Formula, Symmetry, System, Theory, Remark, Result
gaseous AlH(NEt2), -, name: (diethylamido)hydridoaluminium, ωB97X-D3(BJ), -, Hirshfeld charge on the Al atom 0.31 e; Hirshfeld charge on the lone H on the central Al -0.16 e; Hirshfeld charge on the diethylamido ligand -0.16 e; Hirshfeld spin population on the Al atom 0.79; Hirshfeld spin population on the lone H on the central Al 0.11; Hirshfeld spin population on the diethylamido ligand 0.11
β-Si3N4(0001) with 6.0 OH and 6.0 NH per nm², -, "ordered monolayer of the silanetriol C6H8O3Si (O-H* + R-Si(OH)3 → O-Si(OH)2R* + H2O, R = phenyl)", rev-vdW-DF2, "not checked against measurements; the silanes aren't cross-linked; a small difference, which magnifies errors", "reaction energy per added molecule (on going from 2.00 to 4.00 per nm², negative if favourable) -0.6 eV"
α-quartz silica, -, "Ge substituting for Si next to a H interstitial defect, charge 0, spin 1/2, about C1 symmetry, nucleus: O with 2 Si at 1.61 to 1.62 Å, 3.25 Å from the atom with the most spin", HSE, this charge is never the stable one, isotropic ¹⁷O hyperfine coupling a -6.90 MHz; axial ¹⁷O hyperfine coupling b (A∥ = a + 2b) -1.37 MHz; quadrupole coupling eQVzz/h of ¹⁷O -5.39 MHz; field-gradient asymmetry η 0.22; net spin on the atom (in its Voronoi cell) 0.016 electrons; net s spin on the atom (in its PAW sphere) 0.001 electrons
a-HfO2 (6.7 OH/nm²), -, "reaction OH* + EtSH → SEt* + H2O (EtSH = ethanethiol), 1.19 nm² cell", HSE06-D3(BJ)//r²SCAN+rVV10, "r2SCAN+rVV10 missed its lab check on barriers; an approximate top, which may be no true saddle; one patch of a glass that a learned potential made", activation barrier (from the adsorbed state) 0.42 eV; transition-state energy (relative to the separated reactants) -0.64 eV
AlCl3 adsorbate on (2×1)-reconstructed diamond(100) terminated by one H per surface dimer atom, -, "coverage 0.99 per nm², intact", rev-vdW-DF2//r²SCAN+rVV10, "not checked against measurements; counts from the monomer, though the vapour can be largely dimers", adsorption energy (negative if bound) -0.39 eV
a 3-layer stack of GaS in AbbA BccB CbbC stacking, -, "sites lettered from the bottom, anions in capitals", HSE06 on r²SCAN+rVV10 geometries, not checked against measurements, share of the conduction band minimum on layer 2 from the bottom 54 %; share of the conduction band minimum on layer 3 from the bottom 31 %
an 8-layer stack of WS2 in AbA BcB CaC AbA BcB CaC AbA BcB stacking, -, "sites lettered from the bottom, anions in capitals", r²SCAN+rVV10, not checked against measurements, share of the valence band maximum on layer 6 from the bottom 31 %; share of the valence band maximum on layer 7 from the bottom 40 %; share of the valence band maximum on layer 8 from the bottom 14 %; conduction band minimum relative to the vacuum above (at K) -4.372 eV; share of the conduction band minimum on layer 1 from the bottom 100 %; share of the conduction band minimum on layer 2 from the bottom 0.00 %
"one strontium atom on an unsupported, defect-free monolayer of 1T-SnS2", -, "where it lands, in a periodic sheet of 48 atoms", HSE06+rVV10 on r²SCAN+rVV10 geometries, -, highest filled level relative to the vacuum (on the atom's side) -4.94 eV; lowest empty level relative to the vacuum (on the atom's side) -3.79 eV
the reaction SiHCl3* → SiCl3* + H* on Si/Ti-terminated C54-TiSi2(131) (axes a < b < c), -, -, optB88-vdW//rev-vdW-DF2, not checked against measurements, reaction energy (each species adsorbed separately) -1.24 eV
aqueous equilibrium [Cu(C2O4)(H2O)]⁻ + C2O4²⁻ ⇌ [Cu(C2O4)2]³⁻ + H2O, -, "ligand, in any protonation state: oxalate", ωB97M-V/SMD//B3LYP-D4 with no outer waters, this method missed its lab check; the method's mean absolute error on like measurements is 8.1 log units, log10 of the binding constant at 25 °C 2.5; standard Gibbs energy of reaction at 25 °C -14.1 kJ/mol
gas-phase reaction e + SiHFBrI → SiFBrI + H⁺ + 2e, -, -, B2GP-PLYP-D3(BJ)//ωB97X-D3(BJ), not checked against measurements, thermochemical threshold energy at 0 K 17.28 eV
InGaZnO4 (IGZO), P2/m, "Si substituting for Ga next to an O vacancy, Ga and Zn ordered in rows, charge +1, C1 but nearly Cs symmetry, local vibrational mode: the highest of 4, mainly a stretch of O-Si", r²SCAN, "its lab check passed, but had no case like this", harmonic wavenumber 913 cm-1; harmonic wavenumber (³⁰Si in place of ²⁸Si at the defect's Si) 900 cm-1; harmonic wavenumber (¹⁸O in place of ¹⁶O at an O 1.63 Å from the defect's Si) 891 cm-1
gas-phase reaction Hf(SiH3)Cl3 → Hf(SiH3)Cl2 + Cl, -, -, CCSD(T)//PBE0-D3(BJ), not checked against measurements, bond dissociation enthalpy at 298 K 523.7 kJ/mol
aqueous-phase ligand substitution [Mg(H2O)6]²⁺ + C6H4O2²⁻ → [Mg(C6H4O2)(H2O)4] + 2 H2O, -, "ligand, in any protonation state: catecholate", PBE0-D3(BJ)/SMD//B3LYP-D4 with no outer waters, the same calculation in ωB97M-V/SMD missed its lab check; the method's mean absolute error on like measurements is 8.8 log units, log10 of the binding constant at 25 °C 19.9
porous organosilica glass (SiCOH) with Me/Si = 2/3 (simulation cell: Si27C18O45H54), -, "reaction Si-CH3 + H2 → Si-H + CH4 of one molecule with one Si-CH3 bond, at one 1.84 Å bond picked for a low transition state, with the attacked Si bonded to 3 O and 1 C, and the leaving C to 3 H and 1 Si at angles of 109°, 111° and 112° to the bond", PBE0-D3(BJ) on r²SCAN+rVV10 geometries, the same calculation in r2SCAN+rVV10 missed its lab check on reaction energies; the glass is a bond-switching model, "reaction energy (from the free gas and the empty glass, with the by-product removed to the gas, negative if favourable) -0.04 eV"
a free-standing (010) film of 6 cation layers cut from polar orthorhombic (Pca21) ZrO2, -, "polar axis c, with 4 H2O taken up on each face per 27 Å² cell", r²SCAN+rVV10, not checked against measurements; some molecules are loosely bound and turn easily; sensitive to the arrangement of H, mean bond length of O bound to 4 cations (at the face with the lower vacuum level) 2.20 Å; mean Bader charge of O bound to 4 cations (at the face with the lower vacuum level) -1.33 e; mean bond length of OH bound to 2 cations (at the face with the lower vacuum level) 2.23 Å; mean Bader charge of OH bound to 2 cations (at the face with the lower vacuum level) -0.69 e; mean Bader charge of H2O bound to no cations (at the face with the lower vacuum level) 0.00 e
corundum (alumina), -, "P substituting for O, net spin 1 μB at charge +2 and 0 μB at charge +1, in a metastable form at charge +1", HSE, "one charge is never the lowest (negative U); such barriers missed their lab check, and real ones can be far lower", classical capture barrier from the configuration-coordinate curves (electron capture at charge +2) 2.41 eV; Marcus capture barrier (hole capture at charge +1) 0.28 eV
SiBr2Cl adsorbed on the Si-terminated Mo5Si3(110) surface, -, -, RPBE//rev-vdW-DF2, the same calculation in rev-vdW-DF2 missed its lab check, "formation energy (against HCl(g), SiH4(g), HBr(g) and H2(g)) -2.24 eV"
H atom elimination from GeH3Br upon gas-phase electron capture to leave the GeH2Br⁻ anion, -, -, CCSD(T)//ωB97X-D3(BJ), not checked against measurements, thermochemical threshold energy at 0 K 1.10 eV
H2(ads) → 2 H(ads) on Mo(110) covered with 2.9 (CH3)3CN nm⁻², -, 1.75 nm² cell, r²SCAN+rVV10//rev-vdW-DF2, the same calculation in rev-vdW-DF2 missed its lab check on clean surfaces' barriers, reverse activation barrier from the separately adsorbed products 1.34 eV; energy of the transition state relative to the gas-phase reactant -0.42 eV
gaseous Rh(MeCp)(cod), -, "name: (1,5-cyclooctadiene)(methylcyclopentadienyl)rhodium", binary-encounter-Bethe (BEB) theory on Hartree-Fock orbitals with an ωB97M-V threshold, not checked against measurements; Hartree-Fock's electronic state may differ from DFT's, total electron-impact ionization cross section at 8 eV 0.292 Å²; total electron-impact ionization cross section at 10 eV 1.12 Å²; total electron-impact ionization cross section at 12 eV 2.76 Å²; total electron-impact ionization cross section at 15 eV 6.34 Å²; total electron-impact ionization cross section at 20 eV 14.1 Å²; total electron-impact ionization cross section at 30 eV 25.9 Å²
Ir (iridium), Fm-3m, "C_i-H_i defect pair, 108-site supercell, 4.70 Å apart, sharing no host neighbours, C beside 6 Ir, H beside 6 Ir", RPBE on rescaled r²SCAN geometries, not checked against measurements, binding energy (positive if they attract) -0.018 eV
Ti substituting for Co at the coincidence interface of Si-terminated CoSi2(111) with Ta-terminated WC-type TaN(0001), -, "one solute atom per 0.86 nm², matched at 7:12 surface cells, rotated by 10.9°, TaN strained by -2.2% and -2.2%", r²SCAN, "this method missed its lab check; an idealized interface, with no sites tried inside the TaN; the conductor would break within itself first", Rice-Wang change in the work of separation per solute atom (negative if embrittling) (solute on the CoSi2 fracture surface) 0.36 eV; change in the work of separation per area (solute on the CoSi2 fracture surface) 0.07 J/m²
"initially bare Si0.5Ge0.5(100), with buckled dimers (p(2×2)), after adsorbing 13.1 Br per nm²", -, 1.23 nm² cell, rev-vdW-DF2//r²SCAN+rVV10, "a rebuilt layer, which a real surface needn't reach; one random arrangement of the alloy; r2SCAN+rVV10 missed its lab check on level shifts", shift of the vacuum level from the unmodified surface (against the potential deep in the slab) 0.79 eV
"interstitial H near a-SiO2 on a-InGaZnO4, model 2", -, "3.5 Å into the amorphous InGaZnO4 from interface 2, bonded to 1 O at charge +1, bonded to 1 Ga + 1 In at charge -1, Fermi level at the VBM of amorphous InGaZnO4, against H2 molecules", HISS, one site in one model; a charge may be bound only by the small cell; not checked against measurements, formation energy (charge 0) 3.30 eV
the reaction CH3CH2OH* → CH3CH2O* + H* on Rh(111) precovered with 6.0 Cl per nm², -, 1.01 nm² cell, rev-vdW-DF2, this method missed its lab check on clean surfaces' barriers, "activation barrier from the adsorbed reactant 1.07 eV; reverse activation barrier from the separately adsorbed products 0.66 eV; energy of the transition state less that on the clean surface, both relative to the gas 0.18 eV"
gaseous Rh(hfac)(CO)2, -, name: dicarbonyl(hexafluoroacetylacetonato)rhodium, ωB97X-D3(BJ), -, zero-point energy 2.334 eV
phosphosilicate glass (PSG) with P:Si = 1:8 (Si32P4O74 model), -, one CH4 molecule, r²SCAN+rVV10, not checked against measurements; the glass is a bond-switching model, "solution energy at the lowest site (from the free gas, negative if bound, median over 5 cells) -0.32 eV; solution energy at the lowest site with zero-point energy (from the free gas, negative if bound, median over 5 cells) -0.26 eV"
Bi impurity at the Σ7 (321)[-111] symmetric tilt grain boundary of face-centered cubic Al, -, one solute atom per 1.19 nm², r²SCAN, not checked against measurements, free-surface segregation energy from a substitutional site in bulk Al (negative if bound) (solute left where the cleavage finds it) -2.13 eV
Pd (palladium), Fm-3m, "N–vacancy complex, N next to 5 Pd, including the vacancy's formation, N taken from N2 gas", PBEsol on rescaled r²SCAN geometries, "not checked against measurements; run without spin, though r2SCAN would give the crystal moments", solution energy (without zero-point energy) 2.16 eV; solution energy (with zero-point energy from r2SCAN) 2.17 eV
the reaction W(CH3)6* + H* → W(CH3)5* + CH4* on Si-terminated tetragonal WSi2(112), -, -, rev-vdW-DF2, this method puts whole depositions too far uphill, reaction energy (each species adsorbed separately) -1.17 eV
Σ35 (513)[11-2] symmetric tilt grain boundary in fcc Cu, -, -, r²SCAN + Landauer transport, this method missed its lab check, specific resistance 0.105 fΩ m²; mean electron reflection probability 10.8 %; Landauer conductance per area 1.030 ×10¹⁵ S/m²